Calculated properties

Within hybrid DFT (HSE06), an O vacancy near the interface of Al2O3 on Si(001) (6.7 Å into the amorphous Al2O3 from interface 2, the lower (001) face of Si against Al2O3, at a site bonded to 3 Al, Fermi level at the VBM of Si, against O2 molecules) (remark: one site in one model; not checked against measurements) is found to have an E_f (q = +1) of 5.41 eV and an E_f (q = 0) of 6.30 eV. GaSb:Te (F-43m, N_Te = 2.7×10²⁰ cm⁻³, 1.56% of Sb sites) (periodic impurity array (q = 0), undoped r2SCAN+rVV10 latt. params., w/o SOC) was studied in TASK on r2SCAN geometries (remark: not checked against measurements), where its E_F − E_C (rigid-band approximation, undoped host at the same electron concentration) equals 0.431 eV and its DOS(E_F) of the pristine host under equivalent rigid-band electron doping equals 2e+21 per eV per cm³.